Crystal  Space group  measured  Functional  Result
KNa(NO2)2  Fddd  -  r2SCAN  mass density 2.08 g/cm³; decomposition energy (negative if stable) 43 meV/atom; cohesive energy (E_coh) 3.79 eV per atom
LiCaFeN2  C2/m  -  r2SCAN  mass density 3.17 g/cm³; cohesive energy (E_coh) 4.24 eV per atom
BeCH4Br2  Ama2  -  r2SCAN+D3  mass density 2.42 g/cm³; decomposition energy (negative if stable) 4 meV/atom
BaRu2Sb2  I4/mmm  -  r2SCAN+rVV10  mass density 8.04 g/cm³; decomposition energy (negative if stable) 58 meV/atom; cohesive energy (E_coh) 4.76 eV per atom; total density of states (TDOS) at E_F 0.32 per eV per atom
Rb3TaO4  Cm  -  r2SCAN  mass density 4.31 g/cm³; decomposition energy (negative if stable) 46 meV/atom
Hf(CN2)2  P2/c  -  r2SCAN+rVV10  mass density 4.67 g/cm³; cohesive energy (E_coh) 6.48 eV per atom
2H-PbI2  P-3m1  density 6.16 g/cm³ (2H), cohesive energy 140.5 kcal/mol (298 K)  r2SCAN  mass density 5.64 g/cm³; decomposition energy (negative if stable) -766 meV/atom; cohesive energy (E_coh) 2.54 eV per atom
NbS  R-3m  -  r2SCAN  mass density 6.57 g/cm³; cohesive energy (E_coh) 5.65 eV per atom; total density of states (TDOS) at E_F 0.737 per eV per atom
BiTeCl  Pnma  -  r2SCAN+rVV10  mass density 6.30 g/cm³; decomposition energy (negative if stable) 59 meV/atom; cohesive energy (E_coh) 2.78 eV per atom
ScOBr  Pmmn  -  rev-vdW-DF2  mass density 3.84 g/cm³
AuICl2  C2221  -  rev-vdW-DF2  mass density 5.52 g/cm³; decomposition energy (negative if stable) 50 meV/atom
ZnWO2Cl4  I-4m2  -  optB86b-vdW  mass density 3.96 g/cm³
RbHClF  Pmc21  -  r2SCAN  mass density 2.74 g/cm³
Li2SiO3  Cmc21  density 2.52 g/cm³ (298 K)  r2SCAN  mass density 2.55 g/cm³; decomposition energy (negative if stable) -42 meV/atom; cohesive energy (E_coh) 5.46 eV per atom
InAlSiO4  Pnma  -  r2SCAN+rVV10  mass density 3.84 g/cm³; cohesive energy (E_coh) 5.91 eV per atom
GaF2  Pc  -  r2SCAN+D4  mass density 4.08 g/cm³
YPaPt4  Amm2  -  r2SCAN  mass density 15.70 g/cm³; decomposition energy (negative if stable) 26 meV/atom; cohesive energy (E_coh) 6.71 eV per atom; total density of states (TDOS) at E_F 0.66 per eV per atom
Zr3V2Sn3B  P63/mcm  -  r2SCAN  mass density 7.39 g/cm³; decomposition energy (negative if stable) 35 meV/atom; cohesive energy (E_coh) 5.30 eV per atom; total density of states (TDOS) at E_F 0.23 per eV per atom
AlB2-type CaB2  -  -  r2SCAN+rVV10  mass density 2.82 g/cm³; decomposition energy (negative if stable) 168 meV/atom; cohesive energy (E_coh) 5.16 eV per atom; total density of states (TDOS) at E_F 0.29 per eV per atom
Co3Cu2Be2Al2  I4mm  -  r2SCAN  mass density 6.70 g/cm³; cohesive energy (E_coh) 4.36 eV per atom; total density of states (TDOS) at E_F 0.229 per eV per atom
CaInCl4  C2/m  -  r2SCAN+rVV10  mass density 2.89 g/cm³; decomposition energy (negative if stable) 84 meV/atom; cohesive energy (E_coh) 3.66 eV per atom
NaCu4P2  R-3m  -  r2SCAN  mass density 5.37 g/cm³; decomposition energy (negative if stable) 27 meV/atom; cohesive energy (E_coh) 3.58 eV per atom; total density of states (TDOS) at E_F 0.22 per eV per atom
HgAs2O6  P-31m  -  r2SCAN  mass density 7.16 g/cm³; decomposition energy (negative if stable) -55 meV/atom; cohesive energy (E_coh) 3.72 eV per atom
VRhGe  Pnma  -  r2SCAN  mass density 8.59 g/cm³; decomposition energy (negative if stable) -25 meV/atom; cohesive energy (E_coh) 5.19 eV per atom; total density of states (TDOS) at E_F 0.77 per eV per atom
BaH2  P63/mmc  BaH2 (Pnma): density 4.2 g/cm³ (273 K)  r2SCAN+rVV10  mass density 4.62 g/cm³; decomposition energy (negative if stable) 12 meV/atom; cohesive energy (E_coh) 2.95 eV per atom
LuTaN2  P63/mmc  -  r2SCAN  mass density 13.81 g/cm³; decomposition energy (negative if stable) -13 meV/atom; cohesive energy (E_coh) 7.19 eV per atom; total density of states (TDOS) at E_F 0.01 per eV per atom
TiBeP2  P3m1  -  r2SCAN  mass density 3.20 g/cm³; decomposition energy (negative if stable) 155 meV/atom; cohesive energy (E_coh) 4.49 eV per atom; total density of states (TDOS) at E_F 0.18 per eV per atom
Na2Ba2O3  I213  -  r2SCAN  mass density 4.45 g/cm³; cohesive energy (E_coh) 4.17 eV per atom
stannite-type CuMn2InSe4  -  -  r2SCAN  mass density 5.08 g/cm³; decomposition energy (negative if stable) 5 meV/atom; cohesive energy (E_coh) 3.60 eV per atom
MgCu2Al  P3m1  -  r2SCAN  mass density 5.20 g/cm³; cohesive energy (E_coh) 3.49 eV per atom; total density of states (TDOS) at E_F 0.232 per eV per atom
LaThSi2  Cmcm  -  r2SCAN  mass density 7.07 g/cm³; decomposition energy (negative if stable) 3 meV/atom; cohesive energy (E_coh) 5.56 eV per atom; total density of states (TDOS) at E_F 0.51 per eV per atom
KPd3BiS2  R-3m  -  r2SCAN  mass density 6.12 g/cm³; cohesive energy (E_coh) 3.55 eV per atom; total density of states (TDOS) at E_F 0.571 per eV per atom